{"formula": "AlPdY", "sg": "Pnma", "xc": "DFT (r2SCAN)", "reflectance (450 nm) [%]": 53, "reflectance (550 nm) [%]": 56, "reflectance (633 nm) [%]": 58, "reflectance (650 nm) [%]": 58}
{"formula": "Al2HfLaPd4", "sg": "P-6m2", "xc": "DFT (r2SCAN)", "reflectance (450 nm) [%]": 42, "reflectance (550 nm) [%]": 32, "reflectance (633 nm) [%]": 43, "reflectance (650 nm) [%]": 44}
{"formula": "Al4FeNi3", "sg": "P4/mmm", "xc": "DFT (r2SCAN)", "reflectance (450 nm) [%]": 42, "reflectance (550 nm) [%]": 44, "reflectance (633 nm) [%]": 51, "reflectance (650 nm) [%]": 52}
{"formula": "ScRh5In4", "sg": "P4/mmm", "xc": "DFT (r2SCAN)", "reflectance (450 nm) [%]": 42, "reflectance (550 nm) [%]": 47, "reflectance (633 nm) [%]": 50, "reflectance (650 nm) [%]": 50}